Simulation summary

crystal & symmetry & functional & remark & energy relative to the composition-weighted average of LuGaO3 and ScGaO3 in their P63/mmc forms [meV/atom] \\
\hline
LuScGa2O6 & P-3m1, #164 & hybrid DFT (HSE06) & doubtful: it includes the strain energy of another functional's geometry & 7.463 \\